First-principles data

## F-covered TiN(111) with all sites of the next N plane occupied by F, H2 adsorbed, lateral cell area: 0.93 nm²
transition-state theory on rev-vdW-DF2//r2SCAN+rVV10 results
remark: not checked against measurements
log10 k_des (k_des in s⁻¹) for desorption of the intact molecule at 150 °C: 11.9
log10 k_des (k_des in s⁻¹) for desorption of the intact molecule at 250 °C: 11.8
log10 k_des (k_des in s⁻¹) for desorption of the intact molecule at 350 °C: 11.7
log10 k_des (k_des in s⁻¹) for desorption of the intact molecule at 450 °C: 11.6

## ZrN in Fm-3m, interstitial W
optB86b-vdW on r2SCAN geometries results
remark: not checked against measurements
dissolution energy of W, referenced to bulk W: 10.61 eV

## amorphous HfO2 network, one H2O molecule, lowest-energy interstitial site of one cell, centre 2.45 Å from the nearest pristine host atom, shortest contact with the host H···O 1.56 Å
PBE0-D3(BJ) on r2SCAN+rVV10 geometries results
remark: not checked against measurements; a learned potential made the glass; for the intact gas, which may also react with the glass
incorporation energy relative to the isolated gas species (negative if bound): -1.20 eV

## S substituting for Mo at the coincidence interface of tetragonal MoSi2(110) with N-terminated wurtzite AlN(000-1), 1 solute per 0.71 nm², 4:9 surface unit cell match, twist angle 0.1°, AlN strain -2.8% and -3.1%
RPBE results
remark: the same calculation in r2SCAN missed its lab check; an idealized interface, with no sites tried inside the AlN; the conductor would break within itself first; the fracture surfaces are metastable
ΔW_sep per solute atom (Rice-Wang), solute on the MoSi2 fracture surface, negative for embrittlement: -3.90 eV